We ran r2SCAN meta-GGA on TiMg3O5 (R-3m, #166) and found that its cell volume per atom is 10.3 A^3/atom.
When Cu2BaO3 (I41/amd, #141) is calculated with a test of r²SCAN's magnetic order (no splitting calculated) (remark: not an altermagnet), the average altermagnetic spin splitting (HSE06) is 0.000 eV.
We ran r2SCAN meta-GGA on InCr2Nb3 (P-1, #2) and found that its maximum magnetic moment on an individual atom is 2.62 Bohr magnetons, its μ0M is 0.00 T and its absolute spin polarisation at the Fermi level is 0.00 %.
We ran r2SCAN meta-GGA on Mn2Co4SiP (P4/mmm) and found that its ΔEf is -0.43 eV atom⁻¹.
We ran r²SCAN+rVV10 on CuNiFeKrS4 (P-3) and found that its cell volume per atom is 20.4 A^3/atom.
When CmPS3 (P-1, #2) is calculated with r²SCAN+rVV10, the ΔEf is -1.24 eV atom⁻¹.
We ran r²SCAN+rVV10 on Sn2PO4F (P-1, #2) (non-spin-polarized) and found that its ΔEf is -2.11 eV atom⁻¹.
When B8O3S6 (C2) is calculated with HSE06 hybrid DFT, the computed energy gap is 3.89 eV.
We ran r2SCAN meta-GGA on PdFeGe2 (P21/m, #11) and found that its maximum magnetic moment on an individual atom is 1.94 Bohr magnetons, its μ0M is 0.00 T, its absolute spin polarisation at the Fermi level is 0.00 % and its energy of the lowest non-ferromagnetic order relative to the ferromagnetic state is -81.2 meV per magnetic atom.
When Ge2Si3Se5 (Pnma, #62) is calculated with r²SCAN+rVV10, the cell volume per atom is 22.6 A^3/atom.
We ran r2SCAN meta-GGA on SrCuC (I4/mmm) and found that its cell volume per atom is 19.9 A^3/atom.
When the Li3BP2O8(10-1) surface (C2/c, #15) is calculated with r2SCAN meta-GGA, the E_surf is 0.60 J/m².
We ran r²SCAN+rVV10 on ZnSn2SiO5 (P21) and found that its ΔEf is -1.98 eV atom⁻¹.
When Na3TmSb2 (Ia-3) is calculated with HSE06 hybrid DFT (remark: 4f levels left out), the computed Eg^dir is 2.12 eV and the computed Eg^SOC is 1.87 eV.
When Ni2Sr2NaO6 (C2/c, #15) is calculated with r²SCAN+U, the computed energy gap is 1.22 eV.
We ran r2SCAN meta-GGA on Zn3Ti2Si (Pbam, #55) and found that its ΔEf is -0.35 eV atom⁻¹.